tetragonal Cu₈Ge in I4/mmm, under biaxial strain of +1% in the (001) plane by PBEsol -> atomic volume 12 A^3/atom
Ba6Zn2GaIn3 in Immm by r²SCAN -> atomic volume 37 A^3/atom